DFT results

Q: What does DFT-r2SCAN give for epsilon-InAu3?
A: The ρ is 15.92 g/cm3, the decomposition energy (negative if stable) is 0 meV per atom, the cohesive energy (E_coh) is 3.31 eV per atom and the electronic DOS g(E_F) is 0.31 per eV per atom.

Task: estimate the DFT-r2SCAN result for L12 PdCu3 in Pm-3m.
Answer: ρ 9.96 g/cm3, decomposition energy (negative if stable) -11 meV per atom, cohesive energy (E_coh) 4.04 eV per atom and electronic DOS g(E_F) 0.37 per eV per atom

Task: estimate the DFT-r2SCAN result for Mg7Co3O9 in P4/mmm.
Answer: ρ 4.55 g/cm3, cohesive energy (E_coh) 5.09 eV per atom and electronic DOS g(E_F) 0.181 per eV per atom

Q: What does DFT-r2SCAN give for Ba2MnTcO6 in P-3m1?
A: The ρ is 6.52 g/cm3, the decomposition energy (negative if stable) is 23 meV per atom and the cohesive energy (E_coh) is 5.56 eV per atom.

Task: estimate the DFT-r2SCAN result for NiPdPt2O6 in Cmmm.
Answer: ρ 9.77 g/cm3, decomposition energy (negative if stable) -8 meV per atom and cohesive energy (E_coh) 4.46 eV per atom

Q: What does DFT-r2SCAN give for tetragonal RuNbTi2 in No. 129?
A: The ρ is 7.58 g/cm3, the decomposition energy (negative if stable) is 47 meV per atom, the cohesive energy (E_coh) is 5.89 eV per atom and the electronic DOS g(E_F) is 1.01 per eV per atom.

Task: estimate the r2SCAN+U result for tetragonal MoWBa2O6 in No. 139.
Answer: ρ 7.84 g/cm3

Task: estimate the r2SCAN+rVV10 result for triclinic Li2C12IBr in No. 1.
Answer: ρ 2.79 g/cm3, cohesive energy (E_coh) 6.53 eV per atom and electronic DOS g(E_F) 0.004 per eV per atom

Q: What does DFT-PBE give for tetragonal AuKSe2 in No. 127?
A: The ρ is 5.59 g/cm3, the decomposition energy (negative if stable) is -28 meV per atom and the cohesive energy (E_coh) is 2.89 eV per atom.

Q: What does DFT-PBE give for orthorhombic lithium orthothiophosphate in No. 31?
A: The ρ is 1.87 g/cm3, the decomposition energy (negative if stable) is -29 meV per atom and the cohesive energy (E_coh) is 3.52 eV per atom.

Task: estimate the DFT-PBE result for tetragonal MnCuRb2Cl6 in No. 136.
Answer: ρ 3.16 g/cm3 and cohesive energy (E_coh) 3.10 eV per atom

Task: estimate the r2SCAN+U result for Mn2O3 in Pbcn.
Answer: ρ 5.22 g/cm3
In the lab, Mn2O3 (bixbyite, Tl2O3 type, Ia-3) shows a density of 5.032 g/cm³ (298 K, X-ray density).